Simulation summary

crystal	case	method	remark	¹⁷O C_Q [MHz]	quadrupolar asymmetry
low-density a-InGaZnO₄ model with ρ = 5.53 g·cm⁻³	O atom (bonded to 2 Ga and 1 Zn at 1.79 to 2.07 Å), quenched, defect-free, sample ID 5	DFT (r2SCAN)	such values missed their lab check; a learned potential made the glass	5.28	0.42